First-principles data

monoclinic Zr2HfSeS5 [Cm, #8] | HSE06+D3 | energy relative to the composition-weighted average of HfZr2Se6 and HfZr2S6 in their P-31m forms 1.177 meV atom⁻¹